* Ge(111), with one F on each top Ge atom, etch step (*Ge)2GeF2 + Cl2(g) → (*Ge)GeClF2 + *GeCl (Cl2 breaking the Ge-Ge back bond; once the site has reacted with 1 F2), 1.25 nm² cell: transition-state theory on RPBE//r2SCAN+rVV10 (remark: r2SCAN+rVV10 missed its lab check on barriers; a lower path may exist; an adsorbed atom starts beneath the surface) log10 of the reaction rate per free site (s⁻¹) from the gas at 1 Torr and 25 °C -14.7, log10 of the reaction rate per free site (s⁻¹) from the gas at 1 Torr and 250 °C -7.3, log10 of the reaction rate per free site (s⁻¹) from the gas at 1 Torr and 600 °C -3.3
* low-cristobalite SiO<sub>2</sub>(101) with 4.9 NH<sub>2</sub> per square nanometre, etch step (*O)SiF3 + HF(g) → *OH + SiF4(g) (HF breaking the last Si-O back bond; once the site has reacted with 2 HF), in-plane cell area of 1.63 nm²: transition-state theory on r2SCAN+rVV10 (remark: this method missed its lab check on barriers; the surface is metastable, as it has a lower form) log10 of the reaction rate per free site in s⁻¹ from the gas phase at 1 Torr and 250 °C -1.1, log10 of the reaction rate per free site in s⁻¹ from the gas phase at 1 Torr and 600 °C 0.2, base-10 logarithm of the first-order rate constant in s⁻¹ for reaction of the adsorbed reactant at 25 °C -6.4, base-10 logarithm of the first-order rate constant in s⁻¹ for reaction of the adsorbed reactant at 250 °C 1.7, base-10 logarithm of the first-order rate constant in s⁻¹ for reaction of the adsorbed reactant at 600 °C 6.0
* β-Si<sub>3</sub>N<sub>4</sub> (0001) slab, Si-H coverage 6.0 nm⁻² and NH coverage 6.0 nm⁻², etch step (*N)2(*NH)SiH + H2O(g) → (*N)2(*NH)Si(OH) + H2(g) (H2O replacing H), in-plane cell area of 1.50 nm²: transition-state theory on HSE06-D3(BJ)//r2SCAN+rVV10 with a ωB97M-V cluster correction (remark: r2SCAN+rVV10 missed its lab check on barriers) log10 of the reaction rate per free site in s⁻¹ from the gas phase at 1 Torr and 25 °C -21.9, log10 of the reaction rate per free site in s⁻¹ from the gas phase at 1 Torr and 250 °C -12.0, log10 of the reaction rate per free site in s⁻¹ from the gas phase at 1 Torr and 600 °C -6.6, base-10 logarithm of the first-order rate constant in s⁻¹ for reaction of the adsorbed reactant at 25 °C -17.1, base-10 logarithm of the first-order rate constant in s⁻¹ for reaction of the adsorbed reactant at 250 °C -5.0, base-10 logarithm of the first-order rate constant in s⁻¹ for reaction of the adsorbed reactant at 600 °C 1.4
* (100) silicon with a 2×1 dimer reconstruction and every dimer atom singly Cl-terminated, etch step Cl2(g) → Cl (held as an anion, near the surface but with no covalent bond to it) + Cl (on the site's own Si and its neighbour Si), with the surface's Si-Si parted (the first reaction of Cl2 near the Si-Ge back bond of (*Ge)(*Si)(*SiCl)SiCl; Ge in place of one of the site's Si neighbours), in-plane cell area of 1.18 nm²: transition-state theory on HSE06-D3(BJ)//r2SCAN+rVV10 (remark: r2SCAN+rVV10 missed its lab check on barriers; another bond may react more easily) log10 of the reaction rate per free site in s⁻¹ from the gas phase at 1 Torr and 25 °C -8.9, log10 of the reaction rate per free site in s⁻¹ from the gas phase at 1 Torr and 250 °C -4.0, log10 of the reaction rate per free site in s⁻¹ from the gas phase at 1 Torr and 600 °C -1.3, base-10 logarithm of the first-order rate constant in s⁻¹ for reaction of the adsorbed reactant at 25 °C -1.9, base-10 logarithm of the first-order rate constant in s⁻¹ for reaction of the adsorbed reactant at 250 °C 3.9